r2SCAN run on CaAlSiH [P3m1] finished: average Bader volume of Ca = 14.2 Å^3, average Bader volume of Al = 7.6 Å^3, average Bader volume of Si = 37.7 Å^3, average Bader volume of H = 10.3 Å^3
r2SCAN run on Pd5ZnSb [P4/mmm] finished: average Bader volume of Pd = 17.1 Å^3, average Bader volume of Zn = 11.5 Å^3, average Bader volume of Sb = 18.1 Å^3
r2SCAN run on ordered SrZr0.75Ti0.25O3 [P-1] finished: average Bader volume of Sr = 16.2 Å^3, average Bader volume of Zr = 9.8 Å^3, average Bader volume of Ti = 6.9 Å^3, average Bader volume of O = 13.9 Å^3
r2SCAN+rVV10 run on C8H15ClN4O3 [P-1] finished: average Bader volume of C = 8.9 Å^3, average Bader volume of H = 4.0 Å^3, average Bader volume of O = 17.9 Å^3, average Bader volume of N = 13.5 Å^3, average Bader volume of Cl = 33.7 Å^3
r2SCAN run on Li3Ta7O19 [P6_3/m] finished: average Bader volume of Li = 4.0 Å^3, average Bader volume of Ta = 8.8 Å^3, average Bader volume of O = 13.8 Å^3
r2SCAN run on ScGa7 [Fm-3m] finished: average Bader volume of Sc = 11.6 Å^3, average Bader volume of Ga = 18.4 Å^3
r2SCAN run on Ti2Ni2In [P4/mbm] finished: average Bader volume of Ti = 10.3 Å^3, average Bader volume of Ni = 16.4 Å^3, average Bader volume of In = 20.3 Å^3
r2SCAN+rVV10 run on La6BiSe5 [C2/m] finished: average Bader volume of La = 23.9 Å^3, average Bader volume of Bi = 43.0 Å^3, average Bader volume of Se = 33.4 Å^3